InCuAuCo [F$\bar{4}$3m], under biaxial strain of -3.6% in the (110) plane by DFT (LDA) → magnetic moment per atom 0.07 μ_B/atom
PdPtFe$_2$ [P4/mmm], ↑↓↑↓ spin stacking of (110) planes by PW91 → magnetic moment per atom 0.00 μ_B/atom
CoFe [Pm$\bar{3}$m] by DFT-r2SCAN → magnetic moment per atom 2.41 μ_B/atom; vs experiment: saturation moment per atom = 2.35 μB (CuZn type, 0 K, ordered state)
Sn$_6$Fe$_6$Zr [P6/mmm] by DFT-PBE → magnetic moment per atom 0.00 μ_B/atom